When a Cl atom (bonded to Mo, and to 3 Co of the surface) of intact adsorbed MoOCl4 on bare Co(0001) (coverage 1.19 per nm²) is calculated with r²SCAN+rVV10 (remark: at best metastable, as a reacted form is lower), the Cl–Mo bond length is 2.66 Å, the shortest Cl(adsorbate)–Co(surface) bond length is 2.37 Å, the Cl-Co bond length to surface (max) is 2.55 Å and the vertical position with respect to the top non-H surface atom prior to adsorption is 2.0 Å.